optB88-vdW//rev-vdW-DF2 run on dissociation of adsorbed N2H4 into 2 adsorbed NH2 on Ru(0001) at a Cp precoverage of 1.3 nm⁻², cell cross-section 1.59 nm^2 (remark: the same calculation in rev-vdW-DF2 missed its lab check on clean surfaces' barriers) finished: activation barrier from the adsorbed reactant = 0.27 eV, reverse activation barrier from the separately adsorbed products = 2.13 eV
rev-vdW-DF2 run on the reaction Rh(cyclo[CCH2CH2CHCHCH2CH2CH])* → Rh* + cyclo[CCH2CH2CHCHCH2CH2CH]* on Rh(211) (remark: this method missed its lab check; DFT didn't follow the whole path; the saddle is mainly another motion than the bond's breaking) finished: activation barrier from the adsorbed reactant = 1.51 eV
optB88-vdW//rev-vdW-DF2 run on SiH3SiH2(ads) → SiH3(ads) + SiH2(ads) on Mo(111) (remark: the same calculation in rev-vdW-DF2 missed its lab check) finished: activation barrier from the adsorbed reactant = 0.18 eV
r2SCAN+rVV10//rev-vdW-DF2 run on the reaction CH3N(C)CH2CO* → CH3N(C)CH2* + CO* on Ni(111) (remark: the same calculation in rev-vdW-DF2 missed its lab check) finished: activation barrier from the adsorbed reactant = 0.86 eV